Simulation summary

Crystal, Symmetry, Theory, Result
Fe2Pt2Cu, C2/m, r2SCAN, site moments (Fe) 3.22 μB; site moments (Pt) 0.37 μB; site moments (Cu) 0.05 μB
CsTlPaBr6, P-31c, r²SCAN+rVV10, site moments (Pa) 0.97 μB
Ni7Rh, Fm-3m, r2SCAN, site moments (Rh) 0.70 μB
MgMnCu4Al2, P4/mmm, r2SCAN, site moments (Mn) 3.76 μB
CsTlCrCl6, P312, r²SCAN+U+rVV10, site moments (Tl) -0.26 μB; site moments (Cr) 2.69 μB; site moments (Cl) -0.09 μB
Ti4VH10, I4/m, r2SCAN, site moments (Ti) 0.14 μB; site moments (V) 1.28 μB
Cs2CoFeS4, Fddd, r²SCAN+rVV10, site moments (Co) -2.17 μB; site moments (Fe) 3.21 μB
GdCrI6, C2, r²SCAN+U+rVV10, site moments (Gd) 7.01 μB; site moments (Cr) 3.21 μB
Ni2Pd4Cu3, C2/m, r2SCAN, site moments (Ni) 0.94 μB
Ti5VCo4, P4/mmm, r2SCAN, site moments (V) -1.38 μB
C24H16Cl2CuN2O4, P-1, r²SCAN+rVV10, site moments (N) 0.05 μB; site moments (Cu) 0.64 μB
LaHgTc2O8, P-3m1, r²SCAN+rVV10, site moments (Tc) 0.20 μB
LaMoFe11, Imm2, r2SCAN, site moments (La) -0.32 μB; site moments (Mo) -0.85 μB
CeSBr3, C2/m, r²SCAN+U, site moments (Ce) 0.64 μB; site moments (S) 0.19 μB
Fe5Si, C2/m, r2SCAN, site moments (Si) -0.13 μB
Na4YNp3Se8, R-3m, r²SCAN+rVV10, site moments (Np) 3.73 μB
LaMn2Pt3, P6/mmm, r2SCAN, site moments (La) -0.11 μB; site moments (Mn) 3.91 μB; site moments (Pt) 0.25 μB
Cs2LiMnBr6, P-3m1, r²SCAN+U+rVV10, site moments (Mn) 4.16 μB; site moments (Br) -0.05 μB
LaCu3Ni4O12, Im-3, r²SCAN+U, site moments (Ni) 1.18 μB; site moments (O) -0.08 μB
C16H12CoN6S2, C2/c, r²SCAN+rVV10, site moments (Co) 2.53 μB
SrNp(PO4)2, Cmce, r²SCAN+U, site moments (Np) 2.60 μB
LiCaPuCl6, P-31c, r²SCAN+rVV10, site moments (Pu) 4.71 μB
K3PbCe3S8, R-3m, r²SCAN+rVV10, site moments (Ce) 0.40 μB
Ni(SO4)2, C2/m, r²SCAN+U+rVV10, site moments (Ni) 0.61 μB
TiNiIrPt, Pmmm, r2SCAN, site moments (Ti) -0.11 μB; site moments (Ni) 0.59 μB; site moments (Ir) 0.20 μB; site moments (Pt) 0.13 μB
V4Co2N, Fd-3m, r2SCAN, site moments (Co) 1.23 μB; site moments (N) -0.04 μB
AcInPuO6, P-31c, r²SCAN+U, site moments (Pu) 2.17 μB; site moments (O) -0.09 μB
Na2CuP2O7, P21/c, r²SCAN+U, site moments (Cu) 0.74 μB
C15 GdFe2, Fd-3m, r2SCAN, site moments (Gd) 7.62 μB; site moments (Fe) -2.64 μB
Ti2Mn2Sn, Cmmm, r2SCAN, site moments (Ti) -0.97 μB; site moments (Mn) 3.21 μB
Fe2Ni8B, Immm, r2SCAN, site moments (Fe) 3.11 μB; site moments (B) -0.08 μB
La4RuGa, C2/c, r2SCAN, site moments (Ru) 0.11 μB; site moments (Ga) -0.04 μB